KNaB2S4 (space group P-1); DFT-r2SCAN; net magnetic moment 0.00 μB per atom
Sr$_{2}$NiTaO$_{6}$ (space group Fm-3m); r²SCAN+U (remark: the magnetic order is undecided); net magnetic moment 0.10 μB per atom
BaFe$_{2}$S$_{3}$ (space group Amm2); DFT-r2SCAN; net magnetic moment 0.00 μB per atom
CsAuCl$_{2}$ (space group I4/mcm); DFT-r2SCAN; net magnetic moment 0.00 μB per atom
Ba$_{3}$NbSb$_{5}$ (space group P6$_{3}$/mcm); DFT-r2SCAN; net magnetic moment 0.00 μB per atom
TiOsSi (space group P-62m); DFT-r2SCAN; net magnetic moment 0.00 μB per atom
Ba$_{2}$MgBiSb (space group Cmc2$_{1}$); DFT-HSE06; net magnetic moment 0.00 μB per atom
ThCr2Si2-type SrCo$_{2}$Si$_{2}$; DFT-r2SCAN; net magnetic moment 0.00 μB per atom